First-principles data

monoclinic ScAu5 (C2/m) | MS1 | density of states within about 0.2 eV of the Fermi level: 0.363 states/eV per atom
Ti2NbSb (P4/mmm) | r2SCAN+SOC | density of states within about 0.2 eV of the Fermi level: 0.749 states/eV per atom | mean Fermi velocity: 3.289 10⁵ m/s
monoclinic Co3Ni8(1 0 0) slab (C2/m), 11.3 Å thin film | PBEsol | density of states within about 0.2 eV of the Fermi level: 1.309 states/eV per atom | spin polarisation near the Fermi level: -71.50 % | largest spin moment on one atom: 1.878 μB
tetragonal CaAg2GaS4(1 0 0) slab (I-42m), 10.2 Å thin film | r2SCAN | density of states within about 0.2 eV of the Fermi level: 0.441 states/eV per atom
tetragonal TiNi4(1 1 0) slab (I4/m), 15.9 Å thin film | LDA | density of states within about 0.2 eV of the Fermi level: 1.179 states/eV per atom
tetragonal Mg4ScSe5 (I4/mmm) | r2SCAN+SOC | density of states within about 0.2 eV of the Fermi level: 0.234 states/eV per atom
monoclinic Ba3Au2Ge4(0 0 1) slab (C2/m), 9.0 Å thin film | optB88-vdW | density of states within about 0.2 eV of the Fermi level: 0.708 states/eV per atom
Fe2AlSi (P4/mmm), (110) surface, 15.7 Å film | r2SCAN | density of states within about 0.2 eV of the Fermi level: 0.553 states/eV per atom | spin polarisation near the Fermi level: -3.42 % | largest spin moment on one atom: 2.299 μB
monoclinic Ca3Pd2Au7(1 0 0) slab (C2/m), 4.5 Å thin film | HSE06 (remark: doubtful) | density of states within about 0.2 eV of the Fermi level: 0.352 states/eV per atom
LaSc5Zn4 (P4/mmm) | PBEsol | density of states within about 0.2 eV of the Fermi level: 1.065 states/eV per atom
tetragonal Nb4CrN5(1 1 0) slab (I4/m), 9.7 Å thin film | HSE06 | density of states within about 0.2 eV of the Fermi level: 0.303 states/eV per atom | spin polarisation near the Fermi level: 0.20 % | largest spin moment on one atom: 2.668 μB
LaRu2SiAs (I4mm), (100) surface, 12.6 Å film | r2SCAN+SOC | density of states within about 0.2 eV of the Fermi level: 0.439 states/eV per atom
trigonal TiRu3Al2(10-10) slab (P-3m1), 11.1 Å thin film | PBEsol | density of states within about 0.2 eV of the Fermi level: 0.681 states/eV per atom
tetragonal AlSnS2(1 0 0) slab (I4/mcm), 3.9 Å thin film | PBEsol (remark: doubtful) | density of states within about 0.2 eV of the Fermi level: 0.415 states/eV per atom
orthorhombic TiAl(0 1 0) slab (Pmma), 13.5 Å thin film | PBEsol | density of states within about 0.2 eV of the Fermi level: 1.090 states/eV per atom
tetragonal Y3Au2Ga (P4/mmm) | PBEsol | density of states within about 0.2 eV of the Fermi level: 0.604 states/eV per atom | shear modulus (Hill average): 35.08 GPa | Young's modulus (Hill average): 92.73 GPa | elastic constant C11: 124.1 GPa | elastic constant C12: 65.49 GPa | elastic constant C13: 70.35 GPa